Calculations on a Ga atom (neighbours O at 1.92, 1.92, 1.94 and 2.04 Å; H at 1.67 Å; nearest metal Ga at 2.72 Å; 1.67 Å from the defect) at an O vacancy holding one H (charge 0; as H on metal; the missing O was bonded to 2 Ga and 2 Zn; nearest metals Ga at 1.8 Å, Ga at 2.0 Å, Zn at 2.1 Å, Zn at 2.7 Å and Zn at 2.8 Å) in a-GaZnO (Ga:Zn = 2:1) with HSE06 on r2SCAN geometries (remark: a learned potential made the glass; this form is never the stable one in HSE06) yield a net s spin on the atom (in its PAW sphere) of -0.004 electrons, a net p spin on the atom (in its PAW sphere) of 0.008 electrons and a net d spin on the atom (in its PAW sphere) of 0.012 electrons.

With r²SCAN, we obtain for an In atom (neighbours O at 2.01, 2.07, 2.10 and 2.11 Å; nearest metal Zn at 3.02 Å; 4.81 Å from the defect) at an O vacancy holding one H (charge 0; as H on metal; the missing O was bonded to 2 In and 2 Zn; nearest metals Zn at 1.8 Å, Zn at 2.0 Å, Ga at 3.3 Å, In at 3.3 Å and In at 3.4 Å) in amorphous InGaZnO4 of low density (5.24 g/cm³) (remark: a learned potential made the glass; it may ionize in a larger cell; this form is never the stable one in HSE06) a net s spin on the atom (in its PAW sphere) of 0.002 electrons, a net p spin on the atom (in its PAW sphere) of 0.000 electrons and a net d spin on the atom (in its PAW sphere) of 0.000 electrons.

Calculations on an O atom (neighbours Ga at 1.83 Å (which has 5 O), Ga at 1.83 Å (4 O), Ga at 1.93 Å (4 O); 2.93 Å from the defect) at an O vacancy holding one H (charge 0; as H on metal; the missing O was bonded to 3 Ga; nearest metals Ga at 1.6 Å, Ga at 1.8 Å, Ga at 2.3 Å, Ga at 3.3 Å and Ga at 3.7 Å) in Ga2O3 (amorphous) with r²SCAN (remark: a learned potential made the glass; this form is never the stable one in HSE06) yield a net s spin on the atom (in its PAW sphere) of 0.011 electrons and a net p spin on the atom (in its PAW sphere) of 0.040 electrons.